Relaxed structures from a DFT study of interstitial S at the 1/2⟨111⟩ screw dislocation in Nb (Im-3m)

They can include metastable forms and reference structures, such as a clean host or a free molecule. Learned potentials proposed many of the starting structures, and made any amorphous part.

The defect in the dipole's cell (Nb405S), relaxed in PBEsol with the first 198 atoms held:
406
Lattice="20.0833 -20.8592 1.4861 20.0833 20.8592 -1.4861 0 0 8.5031" pbc="T T T"
Nb 20.99 17.399 -1.175
Nb 15.645 8.146 -0.403
Nb 23.69 12.772 -0.394
Nb 19.711 10.424 -0.332
Nb 19.703 15.042 -0.294
Nb 15.62 3.591 -0.241
Nb 6.013 5.881 -0.106
Nb 15.473 -1.025 0.122
Nb 10.142 3.651 0.221
Nb 10.147 8.156 0.206
Nb 4.822 -1.022 0.353
Nb 26.31 12.783 0.428
Nb 14.277 5.873 0.534
Nb 14.278 10.423 0.451
Nb 11.457 -8.085 0.644
Nb 11.462 -3.385 0.558
Nb 18.362 8.129 0.621
Nb 22.372 10.425 0.586
Nb 18.365 12.718 0.604
Nb 22.359 15.099 0.624
Nb 8.775 1.329 0.714
Nb 4.669 3.598 0.686
Nb 7.535 -5.726 0.917
Nb 14.212 1.311 0.86
Nb 8.76 5.883 1.038
Nb 18.024 -5.757 1.225
Nb 3.562 -3.392 1.203
Nb 7.447 -1.036 1.178
Nb 22.016 -12.722 1.275
Nb 18.009 -10.43 1.293
Nb 14.088 -3.372 1.294
Nb 12.903 8.155 1.34
Nb 14.072 -8.076 1.438
Nb 3.401 1.272 1.47
Nb 12.898 3.611 1.486
Nb 17.011 10.423 1.508
Nb 24.991 15.132 1.475
Nb 17.003 5.857 1.586
Nb 21.047 12.747 1.558
Nb 10.148 -5.739 1.67
Nb 10.145 -1.034 1.655
Nb 20.99 17.399 1.659
Nb 16.892 1.268 1.823
Nb 7.389 3.617 1.793
Nb 20.809 -19.681 2.008
Nb 6.207 -3.37 2.03
Nb 16.736 -3.391 2.119
Nb 12.847 -1.041 2.131
Nb 20.678 -15.047 2.173
Nb 20.67 -10.429 2.211
Nb 11.53 5.879 2.225
Nb 24.733 -12.705 2.3
Nb 16.692 -8.084 2.259
Nb 2.158 -1.094 2.29
Nb 12.761 -5.727 2.421
Nb 6.077 1.315 2.434
Nb 15.645 8.146 2.431
Nb 23.69 12.772 2.44
Nb 19.711 10.424 2.502
Nb 19.703 15.042 2.541
Nb 11.511 1.324 2.578
Nb 15.62 3.591 2.593
Nb 8.84 -8.084 2.707
Nb 6.013 5.881 2.729
Nb 8.831 -3.384 2.768
Nb 15.473 -1.025 2.956
Nb 10.147 8.156 3.04
Nb 19.336 -8.107 3.14
Nb 10.142 3.651 3.055
Nb 23.371 -14.994 3.162
Nb 19.334 -12.752 3.156
Nb 23.37 -10.428 3.205
Nb 15.388 -5.726 3.211
Nb 4.822 -1.022 3.187
Nb 15.38 -10.431 3.275
Nb 14.278 10.423 3.285
Nb 26.31 12.783 3.262
Nb 27.473 -12.699 3.39
Nb 11.462 -3.385 3.392
Nb 14.277 5.873 3.369
Nb 22.372 10.425 3.42
Nb 18.365 12.718 3.439
Nb 11.457 -8.085 3.478
Nb 8.775 1.329 3.548
Nb 4.669 3.598 3.52
Nb 18.362 8.129 3.456
Nb 22.359 15.099 3.459
Nb 14.212 1.311 3.694
Nb 7.535 -5.726 3.752
Nb 8.76 5.883 3.872
Nb 22.059 -17.322 4
Nb 3.562 -3.392 4.038
Nb 7.447 -1.036 4.012
Nb 22.016 -12.722 4.109
Nb 18.009 -10.43 4.128
Nb 18.024 -5.757 4.059
Nb 14.088 -3.372 4.128
Nb 12.903 8.155 4.175
Nb 14.072 -8.076 4.272
Nb 3.401 1.272 4.305
Nb 12.898 3.611 4.321
Nb 17.011 10.423 4.342
Nb 24.991 15.132 4.309
Nb 17.003 5.857 4.421
Nb 21.047 12.747 4.392
Nb 10.148 -5.739 4.504
Nb 10.145 -1.034 4.489
Nb 20.99 17.399 4.494
Nb 7.389 3.617 4.627
Nb 16.892 1.268 4.657
Nb 20.809 -19.681 4.843
Nb 6.207 -3.37 4.864
Nb 20.678 -15.047 5.007
Nb 20.67 -10.429 5.046
Nb 16.736 -3.391 4.953
Nb 12.847 -1.041 4.966
Nb 24.733 -12.705 5.135
Nb 16.692 -8.084 5.093
Nb 2.158 -1.094 5.124
Nb 11.53 5.879 5.059
Nb 12.761 -5.727 5.255
Nb 6.077 1.315 5.268
Nb 15.645 8.146 5.265
Nb 19.711 10.424 5.336
Nb 23.69 12.772 5.275
Nb 11.511 1.324 5.412
Nb 15.62 3.591 5.428
Nb 19.703 15.042 5.375
Nb 8.84 -8.084 5.541
Nb 8.831 -3.384 5.602
Nb 6.013 5.881 5.563
Nb 15.473 -1.025 5.79
Nb 10.142 3.651 5.89
Nb 10.147 8.156 5.874
Nb 23.371 -14.994 5.996
Nb 19.334 -12.752 5.99
Nb 23.37 -10.427 6.039
Nb 19.336 -8.107 5.975
Nb 15.388 -5.726 6.045
Nb 4.822 -1.022 6.022
Nb 15.38 -10.431 6.11
Nb 14.278 10.423 6.12
Nb 26.31 12.783 6.096
Nb 27.473 -12.699 6.225
Nb 11.462 -3.385 6.226
Nb 14.277 5.873 6.203
Nb 11.457 -8.085 6.313
Nb 18.362 8.129 6.29
Nb 22.372 10.425 6.254
Nb 18.365 12.718 6.273
Nb 22.359 15.099 6.293
Nb 8.775 1.329 6.382
Nb 4.669 3.598 6.355
Nb 14.212 1.311 6.529
Nb 7.535 -5.726 6.586
Nb 8.76 5.883 6.706
Nb 22.059 -17.322 6.834
Nb 7.447 -1.036 6.847
Nb 22.016 -12.722 6.943
Nb 18.024 -5.757 6.894
Nb 3.562 -3.392 6.872
Nb 18.009 -10.43 6.962
Nb 14.088 -3.372 6.962
Nb 12.903 8.155 7.009
Nb 14.072 -8.075 7.106
Nb 3.401 1.272 7.139
Nb 24.991 15.132 7.143
Nb 12.898 3.611 7.155
Nb 17.011 10.423 7.177
Nb 21.047 12.747 7.226
Nb 10.148 -5.739 7.339
Nb 10.145 -1.034 7.324
Nb 17.003 5.857 7.255
Nb 16.892 1.268 7.491
Nb 7.389 3.617 7.461
Nb 20.809 -19.681 7.677
Nb 6.207 -3.37 7.699
Nb 20.678 -15.047 7.841
Nb 16.736 -3.391 7.787
Nb 12.847 -1.041 7.8
Nb 20.67 -10.429 7.88
Nb 16.692 -8.084 7.927
Nb 11.53 5.879 7.894
Nb 24.733 -12.705 7.969
Nb 2.158 -1.094 7.958
Nb 12.761 -5.727 8.089
Nb 6.077 1.315 8.103
Nb 11.511 1.324 8.247
Nb 8.84 -8.084 8.375
Nb 8.831 -3.384 8.437
Nb 23.371 -14.994 8.831
Nb 19.334 -12.752 8.824
Nb 19.336 -8.107 8.809
Nb 15.38 -10.431 8.944
Nb 23.37 -10.427 8.874
Nb 15.388 -5.726 8.88
Nb 27.473 -12.699 9.059
Nb 22.059 -17.322 9.669
Nb 11.534 10.418 -0.646
Nb 27.614 10.435 -0.6
Nb 23.686 8.089 -0.389
Nb 15.654 12.7 -0.421
Nb 19.693 5.811 -0.262
Nb 23.615 3.403 -0.243
Nb 34.212 3.39 -0.186
Nb 19.565 1.174 -0.059
Nb 19.576 19.671 -0.132
Nb 30.297 1.077 0.178
Nb 30.229 5.755 0.169
Nb 36.98 -1.283 0.402
Nb 26.309 8.083 0.425
Nb 27.424 -3.801 0.526
Nb 26.232 3.419 0.591
Nb 22.344 5.765 0.647
Nb 32.965 1.043 0.663
Nb 36.842 3.388 0.654
Nb 18.322 17.316 0.713
Nb 18.312 3.533 0.768
Nb 31.642 -5.918 0.875
Nb 22.22 1.087 0.876
Nb 32.859 5.741 0.927
Nb 18.135 -1.094 1.024
Nb 22.047 -3.541 1.135
Nb 26.131 -1.336 1.097
Nb 18.033 -15.099 1.246
Nb 35.709 -3.601 1.19
Nb 31.603 -1.34 1.192
Nb 28.922 8.094 1.213
Nb 22.014 -8.134 1.263
Nb 28.909 3.394 1.263
Nb 12.921 12.689 1.338
Nb 14.074 -12.778 1.443
Nb 26.101 -10.436 1.432
Nb 26.088 -5.921 1.382
Nb 25 10.431 1.43
Nb 35.579 1.011 1.501
Nb 24.983 5.736 1.485
Nb 21.041 8.107 1.569
Nb 17.012 14.989 1.552
Nb 10.148 -10.423 1.674
Nb 30.247 -8.196 1.7
Nb 30.251 -3.709 1.717
Nb 20.968 3.458 1.71
Nb 24.865 1.042 1.766
Nb 31.59 3.418 1.862
Nb 34.381 -5.89 1.994
Nb 20.798 -1.188 1.961
Nb 31.537 8.09 1.99
Nb 20.675 -5.814 2.149
Nb 24.732 -3.59 2.167
Nb 11.534 10.42 2.19
Nb 27.613 10.437 2.234
Nb 16.695 -12.773 2.272
Nb 24.722 -8.165 2.298
Nb 28.872 -1.411 2.336
Nb 34.306 -1.329 2.265
Nb 27.619 5.741 2.266
Nb 38.236 1.079 2.409
Nb 23.685 8.089 2.445
Nb 15.654 12.699 2.418
Nb 12.763 -10.43 2.469
Nb 28.859 -10.445 2.545
Nb 28.864 -5.94 2.534
Nb 27.492 1.066 2.576
Nb 23.616 3.406 2.593
Nb 34.229 3.38 2.64
Nb 19.691 5.812 2.573
Nb 19.577 19.67 2.704
Nb 19.56 1.175 2.777
Nb 33 -3.621 2.94
Nb 23.478 -1.277 2.919
Nb 30.306 1.071 2.865
Nb 19.401 -17.406 3.043
Nb 19.385 -3.458 3.017
Nb 30.218 5.764 2.999
Nb 23.367 -5.86 3.145
Nb 15.409 -15.125 3.224
Nb 36.989 -1.287 3.234
Nb 27.472 -3.672 3.317
Nb 26.306 8.087 3.26
Nb 27.476 -8.184 3.39
Nb 26.258 3.399 3.411
Nb 32.984 1.047 3.476
Nb 36.859 3.394 3.484
Nb 22.343 5.766 3.482
Nb 18.32 17.315 3.549
Nb 18.311 3.533 3.602
Nb 31.636 -5.902 3.702
Nb 22.228 1.089 3.713
Nb 32.871 5.752 3.765
Nb 26.158 -1.306 3.913
Nb 18.135 -1.094 3.858
Nb 35.709 -3.603 4.032
Nb 22.053 -3.538 3.973
Nb 31.616 -1.322 4
Nb 28.92 8.1 4.049
Nb 18.036 -15.1 4.078
Nb 22.016 -8.133 4.095
Nb 28.922 3.432 4.08
Nb 26.092 -5.898 4.219
Nb 12.923 12.691 4.166
Nb 14.076 -12.774 4.275
Nb 26.102 -10.434 4.264
Nb 35.599 1.014 4.327
Nb 24.985 5.743 4.321
Nb 25 10.431 4.265
Nb 21.042 8.106 4.403
Nb 17.01 14.988 4.386
Nb 10.148 -10.424 4.508
Nb 30.244 -8.18 4.53
Nb 30.249 -3.694 4.531
Nb 20.971 3.456 4.544
Nb 24.842 1.056 4.584
Nb 31.676 3.522 4.655
Nb 34.376 -5.883 4.826
Nb 20.802 -1.189 4.796
Nb 31.537 8.099 4.828
Nb 20.674 -5.815 4.984
Nb 24.744 -3.596 4.999
Nb 28.87 -1.416 5.018
Nb 11.534 10.42 5.021
Nb 16.696 -12.772 5.105
Nb 24.728 -8.157 5.126
Nb 34.301 -1.322 5.106
Nb 27.62 5.749 5.107
Nb 27.614 10.437 5.068
Nb 38.232 1.079 5.248
Nb 15.654 12.7 5.248
Nb 12.763 -10.427 5.302
Nb 27.477 1.148 5.322
Nb 23.687 8.085 5.28
Nb 28.858 -10.442 5.376
Nb 28.849 -5.929 5.362
Nb 23.62 3.408 5.429
Nb 19.693 5.809 5.408
Nb 30.571 1.299 5.485
Nb 34.256 3.396 5.482
Nb 19.575 19.67 5.538
Nb 19.56 1.174 5.611
Nb 32.987 -3.592 5.781
Nb 23.484 -1.281 5.756
Nb 30.235 5.771 5.848
Nb 19.403 -17.406 5.88
Nb 19.386 -3.459 5.851
Nb 23.358 -5.866 5.979
Nb 15.422 -15.121 6.06
Nb 27.48 -3.667 6.119
Nb 36.979 -1.286 6.073
Nb 26.311 8.084 6.097
Nb 27.474 -8.19 6.223
Nb 33.03 1.056 6.331
Nb 26.263 3.4 6.251
Nb 36.851 3.397 6.326
Nb 22.344 5.763 6.316
Nb 18.311 3.532 6.436
Nb 18.321 17.317 6.382
Nb 31.631 -5.904 6.536
Nb 22.233 1.084 6.549
Nb 32.865 5.75 6.613
Nb 26.16 -1.327 6.736
Nb 18.134 -1.094 6.692
Nb 22.053 -3.546 6.806
Nb 31.518 -1.278 6.85
S 29.096 0.111 6.845
Nb 18.035 -15.098 6.916
Nb 22.012 -8.139 6.93
Nb 35.707 -3.6 6.863
Nb 28.926 3.406 6.94
Nb 28.927 8.098 6.882
Nb 26.089 -5.908 7.034
Nb 12.919 12.692 7.001
Nb 14.076 -12.774 7.111
Nb 26.098 -10.438 7.099
Nb 25 10.431 7.1
Nb 35.58 1.018 7.171
Nb 24.99 5.733 7.152
Nb 21.042 8.107 7.238
Nb 17.011 14.991 7.22
Nb 10.15 -10.423 7.342
Nb 30.243 -8.191 7.362
Nb 30.267 -3.748 7.366
Nb 24.866 1.038 7.424
Nb 20.972 3.458 7.377
Nb 20.804 -1.192 7.628
Nb 31.589 3.409 7.564
Nb 34.377 -5.882 7.658
Nb 31.539 8.1 7.661
Nb 20.674 -5.817 7.818
Nb 24.734 -3.61 7.821
Nb 16.697 -12.768 7.941
Nb 34.274 -1.333 7.93
Nb 27.624 5.74 7.933
Nb 24.727 -8.16 7.96
Nb 12.765 -10.423 8.137
Nb 38.236 1.078 8.084
Nb 28.857 -10.446 8.211
Nb 28.865 -5.971 8.195
Nb 28.802 -1.747 8.221
Nb 27.401 1.053 8.336
Nb 32.989 -3.618 8.6
Nb 23.473 -1.282 8.58
Nb 19.4 -17.407 8.716
Nb 19.385 -3.459 8.685
Nb 23.359 -5.865 8.81
Nb 15.413 -15.116 8.893
Nb 27.48 -8.198 9.056

The defect in the perfect supercell (Nb216S), relaxed in PBEsol with the first 24 atoms held:
217
Lattice="21.3781 0 -0.9448 12.0252 20.8283 0 0 0 8.5031" pbc="T T T"
Nb 12.025 11.571 0
Nb 16.034 13.886 0
Nb 20.042 16.2 0
Nb 10.689 9.257 0.945
Nb 26.723 13.886 0.945
Nb 22.714 16.2 0.945
Nb 9.353 11.571 1.89
Nb 21.378 18.514 1.89
Nb 12.025 11.571 2.834
Nb 16.034 13.886 2.834
Nb 20.042 16.2 2.834
Nb 10.689 9.257 3.779
Nb 26.723 13.886 3.779
Nb 22.714 16.2 3.779
Nb 9.353 11.571 4.724
Nb 21.378 18.514 4.724
Nb 12.025 11.571 5.669
Nb 16.034 13.886 5.669
Nb 20.042 16.2 5.669
Nb 10.689 9.257 6.614
Nb 26.723 13.886 6.614
Nb 22.714 16.2 6.614
Nb 9.353 11.571 7.558
Nb 21.378 18.514 7.558
Nb 19.796 1.888 -0.351
Nb 8.024 -0.001 0
Nb 4.013 2.307 0.015
Nb 12.018 2.321 0.004
Nb 8.021 4.622 -0.001
Nb 15.986 4.64 -0.013
Nb 12.017 6.946 -0.001
Nb 4.049 6.958 0.03
Nb 20.037 6.99 0.025
Nb 8.028 9.258 0.003
Nb 16.016 9.262 -0.003
Nb 24.074 9.303 0.033
Nb 20.029 11.595 0.007
Nb 24.048 13.894 0.006
Nb 12.031 16.175 -0.003
Nb 28.049 16.182 -0.015
Nb 16.051 18.514 0.002
Nb 24.034 18.509 -0.003
Nb 28.001 20.784 -0.027
Nb 10.681 0.004 0.946
Nb 6.691 2.307 0.941
Nb 14.675 2.311 0.947
S 20.71 3.472 0.945
Nb 10.686 4.63 0.946
Nb 18.647 4.663 0.944
Nb 14.677 6.952 0.945
Nb 18.693 9.279 0.943
Nb 14.691 11.575 0.944
Nb 10.694 13.871 0.943
Nb 18.7 13.89 0.942
Nb 14.71 16.193 0.947
Nb 10.682 18.445 0.917
Nb 18.715 18.509 0.944
Nb 26.69 18.501 0.927
Nb 30.647 20.687 0.94
Nb 14.734 20.794 0.933
Nb 2.709 4.65 0.971
Nb 6.707 6.945 0.951
Nb 22.797 7.084 0.95
Nb 6.689 11.576 0.953
Nb 22.707 11.605 0.962
Nb 1.394 2.28 1.891
Nb 9.356 2.313 1.89
Nb 17.332 2.293 1.864
Nb 5.366 4.632 1.888
Nb 13.351 4.636 1.894
Nb 9.36 6.938 1.889
Nb 17.333 6.977 1.901
Nb 5.377 9.271 1.908
Nb 13.352 9.263 1.891
Nb 21.385 9.327 1.918
Nb 17.358 11.578 1.888
Nb 25.397 11.589 1.905
Nb 13.368 13.881 1.892
Nb 21.373 13.9 1.892
Nb 9.361 16.166 1.873
Nb 17.376 16.197 1.89
Nb 25.378 16.196 1.882
Nb 13.374 18.492 1.892
Nb 29.371 18.468 1.857
Nb 17.389 20.819 1.89
Nb 25.36 20.826 1.884
Nb 21.623 5.056 2.242
Nb 4.055 2.303 2.848
Nb 12.02 2.321 2.836
Nb 8.023 4.621 2.831
Nb 16.028 4.637 2.82
Nb 12.018 6.944 2.835
Nb 8.032 9.262 2.838
Nb 16.017 9.258 2.833
Nb 20.036 11.597 2.837
Nb 8.02 13.878 2.828
Nb 24.049 13.899 2.84
Nb 12.039 16.176 2.828
Nb 28.049 16.182 2.821
Nb 16.051 18.51 2.837
Nb 24.039 18.513 2.831
Nb 12.03 20.782 2.81
Nb 20.05 20.826 2.836
Nb 28.017 20.813 2.805
Nb 20.019 2.272 2.869
Nb 4.066 6.988 2.862
Nb 20.008 7.088 2.911
Nb 24.092 9.331 2.871
Nb 10.703 18.469 3.75
Nb 30.693 20.755 3.736
Nb 2.689 -0.001 3.766
Nb 10.686 0.006 3.784
Nb 6.685 2.303 3.778
Nb 14.688 2.32 3.765
Nb 10.687 4.628 3.78
Nb 18.697 4.661 3.796
Nb 14.681 6.946 3.781
Nb 6.705 6.953 3.782
Nb 18.692 9.282 3.795
Nb 6.693 11.579 3.786
Nb 14.693 11.572 3.78
Nb 22.719 11.618 3.799
Nb 10.696 13.875 3.775
Nb 18.701 13.89 3.779
Nb 14.708 16.198 3.777
Nb 18.716 18.507 3.779
Nb 26.698 18.495 3.76
Nb 2.814 4.673 3.853
Nb 22.796 7.082 3.878
Nb 1.369 2.322 4.741
Nb 9.355 2.315 4.724
Nb 17.343 2.291 4.673
Nb 5.37 4.633 4.741
Nb 13.358 4.637 4.723
Nb 9.357 6.939 4.723
Nb 17.355 6.946 4.742
Nb 5.382 9.286 4.744
Nb 13.35 9.262 4.726
Nb 17.359 11.577 4.727
Nb 25.401 11.597 4.747
Nb 13.367 13.882 4.727
Nb 21.374 13.9 4.728
Nb 9.353 16.169 4.706
Nb 17.373 16.199 4.724
Nb 25.375 16.194 4.714
Nb 13.376 18.505 4.71
Nb 29.375 18.476 4.691
Nb 17.381 20.817 4.725
Nb 25.374 20.825 4.717
Nb 21.407 4.684 4.834
Nb 21.382 9.326 4.765
Nb 20.012 2.259 5.559
Nb 28.045 16.174 5.646
Nb 12.022 20.79 5.615
Nb 28.003 20.79 5.63
Nb 8.025 -0.002 5.671
Nb 4.014 2.305 5.684
Nb 12.019 2.322 5.67
Nb 8.022 4.621 5.669
Nb 16.027 4.638 5.654
Nb 12.017 6.945 5.667
Nb 4.063 6.981 5.708
Nb 20.045 6.981 5.723
Nb 8.031 9.261 5.674
Nb 16.019 9.26 5.67
Nb 24.071 9.295 5.702
Nb 20.036 11.587 5.676
Nb 8.019 13.873 5.66
Nb 24.048 13.899 5.678
Nb 12.032 16.185 5.662
Nb 16.049 18.512 5.668
Nb 24.036 18.509 5.664
Nb 30.649 20.69 6.515
Nb 10.685 0.004 6.615
Nb 6.683 2.306 6.615
Nb 14.671 2.311 6.598
Nb 10.686 4.628 6.614
Nb 18.672 4.622 6.597
Nb 6.692 6.947 6.621
Nb 14.685 6.955 6.613
Nb 18.691 9.266 6.628
Nb 6.692 11.577 6.624
Nb 14.694 11.572 6.613
Nb 22.715 11.602 6.632
Nb 10.693 13.871 6.609
Nb 18.7 13.889 6.611
Nb 14.709 16.195 6.61
Nb 10.686 18.446 6.573
Nb 18.717 18.509 6.611
Nb 26.685 18.486 6.594
Nb 14.712 20.826 6.596
Nb 2.698 4.653 6.666
Nb 22.752 7.017 6.657
Nb 1.344 2.282 7.542
Nb 17.227 2.27 7.486
Nb 21.4 4.671 7.525
Nb 9.349 16.154 7.539
Nb 29.353 18.441 7.522
Nb 13.375 18.489 7.543
Nb 9.354 2.314 7.559
Nb 5.353 4.623 7.574
Nb 13.356 4.641 7.561
Nb 9.356 6.937 7.555
Nb 17.353 6.945 7.572
Nb 5.369 9.276 7.578
Nb 13.35 9.264 7.559
Nb 21.364 9.302 7.588
Nb 17.359 11.574 7.561
Nb 25.397 11.59 7.572
Nb 13.366 13.881 7.558
Nb 21.372 13.896 7.562
Nb 17.374 16.2 7.558
Nb 25.375 16.193 7.552
Nb 17.385 20.826 7.557
Nb 25.362 20.818 7.557
Nb 12.058 20.684 8.427
Nb 8.018 13.873 8.497
